Relaxed structures from a DFT study of Al on Zn's site next to Al on Zn's site in ZnS (F-43m)

They can include metastable forms, forms that only their symmetry keeps from distorting, and reference structures, such as a clean host or a free molecule. Many lattices were held, and may come from another functional. Learned potentials proposed many of the starting structures, and made any amorphous part.

A supercell with the defect (2 Al, 108 S and 106 Zn atoms), relaxed in r2SCAN:
216
Lattice="0 16.1704 0 -16.1704 0 0 0 0 16.1704" pbc="T T T"
Zn -0.004 0.002 0.001
Zn -13.513 2.711 0.035
Zn -2.694 2.693 0.001
Zn -5.475 5.306 0.027
Zn -10.796 5.425 0.037
Zn -0.004 5.392 0.005
Zn -13.477 8.088 0.004
Zn -8.087 8.087 0.001
Zn -2.716 8.064 0.013
Zn -16.148 10.803 0.011
Zn -10.778 10.776 0.001
Zn -5.388 10.776 0.005
Zn -8.069 13.438 0.035
Zn -2.693 13.474 0.005
Zn -13.389 13.561 0.019
Zn -5.355 16.155 0.037
S -6.9 3.88 1.197
S -11.957 14.994 1.188
S -1.346 4.04 1.35
S -14.823 6.738 1.35
S -4.082 6.698 1.329
S -12.125 9.43 1.35
S -6.74 9.434 1.35
S -1.346 9.434 1.338
S -14.779 12.172 1.327
S -1.35 14.825 1.349
S -14.829 1.341 1.359
S -4.038 1.355 1.361
S -12.122 4.035 1.37
S -9.425 6.742 1.36
S -9.439 12.122 1.359
S -4.042 12.128 1.35
S -6.745 14.829 1.37
S -9.431 1.35 1.664
Zn -5.475 2.717 2.622
Zn -8.063 5.306 2.622
Zn -10.795 13.562 2.619
Zn -13.388 16.156 2.619
Zn -2.693 0.002 2.704
Zn -0.004 2.694 2.705
Zn -13.484 5.398 2.708
Zn -2.718 5.382 2.684
Zn -10.778 8.087 2.704
Zn -5.399 8.062 2.684
Zn -0.004 8.091 2.691
Zn -13.465 10.804 2.682
Zn -8.086 10.777 2.705
Zn -2.69 10.776 2.691
Zn -16.146 13.486 2.682
Zn -5.382 13.467 2.708
Zn -10.839 2.759 2.857
Zn -8.021 16.112 2.857
S -1.348 1.347 4.046
S -14.828 4.045 4.049
S -4.081 4.027 4.002
S -12.131 6.743 4.049
S -6.754 6.699 4.002
S -1.359 6.735 4.026
S -14.818 9.446 4.025
S -9.433 9.433 4.046
S -4.045 9.422 4.026
S -6.735 12.122 4.049
S -1.334 12.133 4.025
S -12.109 12.171 3.998
S -14.78 14.842 3.998
S -4.037 14.82 4.049
S -12.168 1.336 4.093
S -6.694 1.362 4.095
S -9.418 4.086 4.095
S -9.444 14.783 4.093
Zn -13.505 2.699 5.421
Zn -8.082 2.698 5.415
Zn -2.721 2.7 5.364
Zn -10.783 5.421 5.422
Zn -5.399 5.382 5.366
Zn -0.014 5.399 5.383
Zn -13.484 8.1 5.382
Zn -8.08 8.059 5.364
Zn -2.698 8.082 5.379
Zn -16.167 10.784 5.378
Zn -10.785 10.807 5.362
Zn -5.381 10.766 5.383
Zn -8.081 13.445 5.421
Zn -13.465 13.485 5.365
Zn -2.68 13.467 5.382
Zn -16.143 16.166 5.362
Zn -10.782 16.168 5.415
Zn -5.359 16.167 5.422
S -1.363 4.044 6.72
S -12.135 4.05 6.745
S -6.73 4.051 6.75
S -14.828 6.744 6.729
S -4.048 6.732 6.72
S -12.128 9.449 6.719
S -6.736 9.417 6.72
S -1.347 9.434 6.725
S -14.815 12.135 6.718
S -4.036 12.123 6.729
S -12.135 14.816 6.749
S -6.73 14.816 6.745
S -1.331 14.822 6.719
S -14.841 1.343 6.753
S -9.432 1.348 6.75
S -4.024 1.353 6.754
S -9.428 6.756 6.754
S -9.438 12.11 6.753
Zn -10.786 2.7 8.09
Zn -5.383 2.699 8.091
Zn -0.021 2.704 8.081
Zn -13.487 5.402 8.088
Zn -8.082 5.398 8.091
Zn -2.699 5.394 8.073
Zn -10.79 8.107 8.081
Zn -5.386 8.081 8.073
Zn -0.004 8.089 8.078
Zn -13.48 10.785 8.071
Zn -8.076 10.759 8.081
Zn -2.692 10.777 8.078
Zn -16.166 13.471 8.071
Zn -10.784 13.467 8.091
Zn -5.379 13.464 8.088
Zn -13.483 16.167 8.091
Zn -8.08 16.165 8.09
Zn -2.674 16.161 8.081
S -12.135 1.348 9.431
S -6.731 1.347 9.432
S -1.348 1.348 9.433
S -14.831 4.046 9.429
S -9.434 4.049 9.432
S -4.036 4.048 9.434
S -12.13 6.746 9.43
S -6.732 6.744 9.434
S -1.35 6.739 9.426
S -14.823 9.435 9.425
S -9.432 9.432 9.433
S -4.041 9.431 9.426
S -12.133 12.12 9.434
S -6.734 12.119 9.429
S -1.345 12.127 9.425
S -14.83 14.817 9.434
S -9.432 14.816 9.431
S -4.034 14.82 9.43
Zn -13.475 2.705 10.778
Zn -8.085 2.695 10.767
Zn -2.688 2.699 10.779
Zn -10.791 5.388 10.779
Zn -5.382 5.399 10.775
Zn -0.004 5.395 10.78
Zn -13.48 8.088 10.779
Zn -8.081 8.092 10.778
Zn -2.694 8.086 10.775
Zn -10.785 10.77 10.776
Zn -5.386 10.776 10.78
Zn -0.002 10.778 10.774
Zn -13.486 13.465 10.773
Zn -8.075 13.475 10.778
Zn -2.692 13.47 10.779
Zn -10.784 16.167 10.766
Zn -5.392 16.16 10.779
Zn -0.011 16.165 10.776
S -9.434 1.346 12.108
S -4.034 1.343 12.118
S -14.835 1.352 12.114
S -12.121 4.035 12.131
S -6.734 4.047 12.123
S -1.349 4.048 12.132
S -14.824 6.739 12.129
S -9.437 6.746 12.118
S -4.039 6.742 12.129
S -12.133 9.432 12.132
S -6.732 9.432 12.132
S -1.348 9.433 12.126
S -14.828 12.123 12.128
S -9.428 12.115 12.114
S -4.041 12.126 12.129
S -12.134 14.817 12.122
S -6.746 14.829 12.131
S -1.348 14.818 12.132
Zn -10.82 13.414 13.445
Zn -13.536 16.13 13.445
Zn -8.11 0.017 13.501
Zn -10.763 2.67 13.501
Zn -5.336 2.735 13.45
Zn -0.002 2.697 13.478
Zn -13.47 5.384 13.465
Zn -8.046 5.444 13.45
Zn -2.691 5.404 13.484
Zn -10.782 8.085 13.478
Zn -5.376 8.09 13.484
Zn -0.003 8.087 13.479
Zn -13.491 10.773 13.482
Zn -8.083 10.779 13.477
Zn -2.693 10.777 13.479
Zn -5.396 13.481 13.465
Zn -0.008 13.459 13.482
Zn -2.695 16.169 13.478
S -12.216 1.347 14.799
S -6.658 1.345 14.802
S -1.348 1.348 14.822
S -14.824 4.049 14.824
S -9.436 4.122 14.802
S -4.032 4.057 14.833
S -12.133 6.737 14.825
S -6.723 6.748 14.833
S -1.346 6.743 14.83
S -14.828 9.431 14.83
S -9.432 9.432 14.822
S -4.037 9.434 14.83
S -12.142 12.115 14.832
S -6.731 12.127 14.824
S -1.35 12.122 14.831
S -9.433 14.734 14.799
S -14.836 14.808 14.832
S -4.044 14.818 14.825
Al -10.353 0.427 15.83
Al -8.543 2.237 15.813
